At the r2SCAN+rVV10 level, the band of the bend of OH bonded to Hf and Si (the lower in wavenumber of 2 such; one mode per cell) at the reacting site before the step (O)2HfCl2* + H2O → (O)2HfCl(OH)* + HCl (earlier: HfCl4 binds at O-H and loses Cl as HCl, then the grafted group loses Cl as HCl to another O-H) on amorphous SiO2 with 4.1 OH per nm² (1.5 nm² cell) (remark: not checked against measurements; one small patch, and a learned potential made the glass; less sure, as it couples to atoms that were held) shows an infrared intensity (per cell, field normal to the surface) of 14 km/mol.